Simulation summary

| Crystal | Case | Method | Remark | Result |
|---|---|---|---|---|
| the reaction SiH3N(CH3)2* → SiH2N(CH3)2* + H* on Mo(110) | - | RPBE//rev-vdW-DF2 | it probably has a faster way to split | activation barrier relative to the adsorbed reactant 0.06 eV; transition-state energy referenced to the vapor-phase reactant -1.69 eV |
| reaction Ru(EtCp)(dmpd)* → Ru(cyclo[C(CH2CH2)CHCHCHCH])(dmpd)* + H* on Ru(10-11) | dmpd: 2,4-dimethylpentadienyl | RPBE//rev-vdW-DF2 | the reactant is unbound in this method, so this means little | activation barrier relative to the adsorbed reactant 1.29 eV |